Computed values

Task: estimate the GGA-PBE result for hexagonal Al3Ni6Ce (P6/mmm).
Answer: V/N 14 Å³/atom

Task: estimate the r2SCAN+U result for triclinic W2Ni3Li4O11 (P1).
Answer: theoretical density 6.31 g cm⁻³ and formation energy with respect to competing phases 62 meV per atom

Q: What does r2SCAN+D4 give for rhombohedral MoSeS (R-3m)?
A: The V/N is 19 Å³/atom.

Task: estimate the r2SCAN+U result for orthorhombic FeSrO4 (Pnma).
Answer: theoretical density 4.20 g cm⁻³ and formation energy with respect to competing phases 199 meV per atom

Task: estimate the r²SCAN result for rhombohedral Co3Yb (R-3m).
Answer: enthalpy of formation -0.1 eV/atom

Q: What does HSE06 give for KSbO2 (C2/c)?
A: The theoretical E_g (direct) is 2.92 eV.

Task: estimate the r²SCAN result for K2FeVS4 (P4222).
Answer: maximum local magnetic moment 3.07 Bohr magnetons, saturation magnetisation μ_0M_s 0.00 T and FM stabilisation energy against the most favourable competing order -1.1 meV per magnetic atom

Q: What does r²SCAN give for LaCr12B6 (C2/m)?
A: The theoretical density is 6.69 g cm⁻³, the formation energy with respect to competing phases is 236 meV per atom, the E_coh is 4.40 eV/atom and the Fermi-level density of states is 0.61 per eV per atom.

Q: What does HSE06 give for monoclinic Al2BiI7 (P2_1/m)?
A: The theoretical E_g (direct) is 1.36 eV.

Q: What does r²SCAN give for monoclinic Mn2CuF6 (C2) (remark: the magnetic order is undecided)?
A: The magnetization M is 0.6 μ_B/atom.

Q: What does r2SCAN+rVV10 give for trigonal Be2CO3Br2 (P321)?
A: The theoretical density is 2.86 g cm⁻³ and the E_coh is 5.01 eV/atom.

Q: What does GGA-PBE give for Cu3O4 (Fd-3m)?
A: The maximum local magnetic moment is 0.63 Bohr magnetons, the saturation magnetisation μ_0M_s is 0.00 T, the magnitude of the spin polarisation of the Fermi-level density of states is 0.0 % and the FM stabilisation energy against the most favourable competing order is -21 meV per magnetic atom.